Simulation summary

compound, space group, functional, remark, ΔE_mix vs. Pm3̄m CuZr and Pm3̄m CuZn [meV/atom]
ZnZr₂Cu₃, "P3̄m1, No. 164", DFT-PBE, doubtful: it includes the strain energy of another functional's geometry, -58.32